First-principles data

Compound  Symmetry  Theory  a-axis hole mass m$_h$,a [m_0]  Hole effective mass along b [m_0]  m$_h$* (⊥ ab plane) [m_0]
Cs$_2$N$_2$Br  C2/m, no. 12  r2SCAN+rVV10  1.1  1.9  11